Simulation summary

| Crystal | Case | Theory | Remark | Result |
|---|---|---|---|---|
| amorphous Ga-Zn oxide (Ga:Zn = 1:5) | Zn atom (bonded to 4 O at 1.89 to 2.11 Å) (the highest in coupling of 3 such), defect-free, quenched sample 3 | r²SCAN | such values missed their lab check; a learned potential made the glass | ⁶⁷Zn quadrupole coupling C_Q (eQV_zz/h) 25.6 MHz; electric field gradient asymmetry parameter 0.40 |
| amorphous In-Zn oxide (In:Zn = 1:5) | Zn atom (bonded to 4 O; 3.86 Å from the defect) at interstitial H (charge -1; as a hydroxyl; nearest metals Zn at 2.4 Å, Zn at 2.5 Å, Zn at 2.7 Å, Zn at 2.8 Å and In at 2.8 Å) | HSE06 on r2SCAN geometries | such values missed their lab check; a learned potential made the glass; it may ionize in a larger cell; metals trap two of the electrons, and in HSE06 such forms are almost never as stable as charge +1; includes a lasting rearrangement of the glass | ⁶⁷Zn quadrupole coupling C_Q (eQV_zz/h) 19.4 MHz |
| amorphous indium zinc oxide with an atomic In:Zn ratio of 1:3 | Zn atom (bonded to 4 O; 3.98 Å from the defect) at interstitial H (charge +1; as a hydroxyl; nearest metals Zn at 2.3 Å, Zn at 2.4 Å, In at 2.6 Å, In at 2.8 Å and In at 2.9 Å) | LAK on r2SCAN geometries | such values missed their lab check; a learned potential made the glass | ⁶⁷Zn quadrupole coupling C_Q (eQV_zz/h) 24.4 MHz |
| amorphous In-Ga-Zn oxide (In:Ga:Zn = 1:3:6) | Zn atom (bonded to 4 O; 2.85 Å from the defect) at interstitial H (charge +1; as a hydroxyl; nearest metals Zn at 2.4 Å, Zn at 2.4 Å, Zn at 2.6 Å, Ga at 2.8 Å and Zn at 2.8 Å) | HSE06 on r2SCAN geometries | such values missed their lab check; a learned potential made the glass; includes a lasting rearrangement of the glass; the sign means little, as η is near 1 | ⁶⁷Zn quadrupole coupling C_Q (eQV_zz/h) -31.5 MHz |